Simulation summary

Within LDA, Se at the Si position (site 3 of 3) in moissanite-6H (silicon carbide) (1 in every 24 substituted) (remark: doubtful: it includes the strain energy of another functional's geometry) is found to have a substitution energy E<sub>sub</sub> of 5.77 eV. Se at the Te position (site 4 of 5) in ordered Cd<sub>0.2</sub>Hg<sub>0.6</sub>Zn<sub>0.2</sub>Te (R3m, no. 160) (1 in every 20 substituted) was studied in SG4 (remark: doubtful: it includes the strain energy of another functional's geometry), where its substitution energy E<sub>sub</sub> equals -0.13 eV.